Calculated properties

formula	symmetry	system	functional	mean Si 2p3/2 core-level shift due to screening [eV]
ZnSiN2	I-42d	element: Si	r2SCAN	1.36